Computed values

crystal & symmetry & case & theory & result \\
\hline
tetragonal ScSi$_2$VO$_8$ & I$\bar{4}$m2 & - & SevenNet-l3i5 (machine-learned potential) & minimum optical phonon frequency ω$_{min}$ at the Γ point (imaginary modes negative) -137.7 1/cm \\
tetragonal Cd$_5$S$_2$Se$_2$Te & I$\bar{4}$m2 & - & DFT (PBEsol) & m$_e$* 0.06 m0 \\
monoclinic InAlAsSb & Pm & +1.5% uniaxial strain parallel to [100] & PBE+D3 & atomic volume 29.5 Å^3/atom \\
hexagonal HfWN$_2$ & P$\bar{6}$m2 & under an applied pressure of 4 GPa & SevenNet-0 (machine-learned potential) & atomic volume 10.2 Å^3/atom \\